{"formula": "Ag2SiS3", "sg": "P21/c", "xc": "r2SCAN", "volume [Å³/atom]": 21.4}
{"formula": "tetragonal Co8Pt", "sg": "#139", "xc": "WC", "density of states within about 0.2 eV of the Fermi level [states/eV per atom]": 1.085, "spin polarisation near the Fermi level [%]": -62.62, "largest spin moment on one atom [μB]": 1.660}
{"formula": "orthorhombic Ba2CuO3", "sg": "#71", "case": "(001) biaxial strain, ε = +2.4%", "xc": "LDA", "density of states within about 0.2 eV of the Fermi level [states/eV per atom]": 0.111, "energy relative to the unstrained cell [meV/atom]": 8.892, "mean in-plane stress, positive in tension [GPa]": 3.767}
{"formula": "tetragonal URuIn5", "sg": "#123", "xc": "PBEsol", "remark": "not the ground state", "transverse speed of sound in a polycrystal [km/s]": 2.254, "elastic Debye temperature [K]": 265.6}
{"formula": "monoclinic Co3PtCu4", "sg": "#10", "xc": "MACE-MPA-0 (machine-learned potential)", "formation energy [eV/atom]": 0.07}
{"formula": "orthorhombic Cs6O2ClBr", "sg": "#65", "case": "lattice parameters set to Rb6O2ClBr values", "xc": "r2SCAN", "elastic Debye temperature [K]": 130.8}
{"formula": "tetragonal VNi3Se4", "sg": "#111", "case": "(001) biaxial strain, ε = +1%", "xc": "r2SCAN", "density of states within about 0.2 eV of the Fermi level [states/eV per atom]": 1.030, "energy relative to the unstrained cell [meV/atom]": 0.907, "mean in-plane stress, positive in tension [GPa]": 0.745}
{"formula": "triclinic C10H12O8", "sg": "#2", "case": "at 6 GPa", "xc": "LDA", "mean electron effective mass [m_e]": 3.54}